Simulation summary

ordered Mg0.4Hg0.4Zn0.2Te [Cm]
functional: PET-OMat-S (machine-learned potential)
incompressibility: 35 GPa

AuAgIn [F-43m]
functional: GGA-PBEsol
incompressibility: 89 GPa

H2Zn4AsPO10 [P1]
functional: MACE-MPA-0 (machine-learned potential)
incompressibility: 55 GPa

InGaS3 [R3c]
functional: GGA-PBE
incompressibility: 69 GPa